Computed values

| compound | space group | system | functional | remark | total spin population on the Al atoms [electrons] | total spin population on the La atoms [electrons] | total spin population on the O atoms [electrons] |
|---|---|---|---|---|---|---|---|
| α-Al2O3 | R-3c | La on Al's site next to interstitial O, charge -1, spin 1/2, about C1 symmetry | hybrid DFT (HSE06) | this charge is never the stable one | -0.02 | 0.00 | 1.02 |